1. an extra Sn atom in amorphous silicon oxycarbide with 9% C and no H, charge 0, mean over cells: r²SCAN (remark: the glass is a bond-switching model) Bader charge of Sn (at the start of migration) 1.14 e, net spin moment (at the start of migration) 0.0 μB, distance from Sn to its nearest atom (at the start of migration) 2.01 Å, strain energy of the glass (at the start of migration) 4.45 eV
2. bare zinc-blende ZnS(110), etch step *Zn + *SH + HBr(g) → *Zn-Br + H2S(g) (HBr turning SH into H2S; once the site has reacted with 1 HBr), 1.22 nm² cell: r2SCAN+rVV10 (remark: not checked against measurements; a higher saddle may lie on the way; a lower path may exist; the barrier may be largely the molecule's release from another site; the saddle may be that of another motion) activation barrier (from the adsorbed state) 0.92 eV, transition-state energy (relative to the separated reactants) 0.27 eV, reverse barrier (from the adsorbed products) 1.53 eV, overall barrier (largest rise from any state to a later one, desorption included) 1.02 eV
3. (101) surface of α-cristobalite SiO2 with 4.9 Q³ silanols/nm², band of the Si-O stretch of O bonded to Hf and Si (mixed with the Hf-O stretch of O bonded to Hf and Si; the higher in wavenumber of 2 such; one mode per cell) at the reacting site after the step Hf-O-H* + SiMe3(NMe2) → Hf-O-SiMe3* + HNMe2 (earlier: HfCl4 binds at O-H and loses Cl as HCl, then H2O replaces the grafted group's Cl with OH, releasing HCl (three times)), 1.6 nm² cell: r2SCAN+rVV10 (remark: such values missed their lab check in r2SCAN+rVV10; the product may have lower forms) harmonic wavenumber 1064 cm-1, harmonic wavenumber with D in place of H 1062 cm-1
4. Sc substituted for one Si atom 0.3 Å below the Si-terminated C49-TiSi2(021) surface, axes a < c < b: rev-vdW-DF2 (remark: this method missed its lab check on pure metals; the real surface would probably be partly covered by its own adatoms) substitution energy (Sc taken from solid Sc, Si returned to solid Si) -0.30 eV, segregation energy (from the like site 5.1 Å deep, negative if this site is favored) -1.62 eV